| Crystal | Space group | Case | Functional | Result |
|---|---|---|---|---|
| FeCo<sub>4</sub>Al<sub>3</sub> | P4/mmm, #123 | at the lattice parameters of FeCo<sub>4</sub>Ga<sub>3</sub> | r²SCAN | net magnetization 0.68 Bohr magnetons per atom |
| AuAg<sub>2</sub>Sn | I-4m2, #119 | - | HISS+SOC | computed band gap E<sub>g</sub> 0.00 eV |